Computed values

Compound, Space group, Method, ρ [g/cm³]
ScMn6Sn6, "P6/mmm, #191", r²SCAN, 7.31